First-principles data

TaTi2W3 intermetallic [No. 123] was studied in HSE06, where its volume equals 16.1 Å³/atom.
Mg2CdZnTe4 [I-4] was studied in LDA, where its volume equals 31.7 Å³/atom.
In5AlN3P3 [P3m1] was studied in r²SCAN, where its volume equals 19.4 Å³/atom.
Within HSE06+D3(BJ), ReVS3Se [P3m1] is found to have a volume of 15.9 Å³/atom.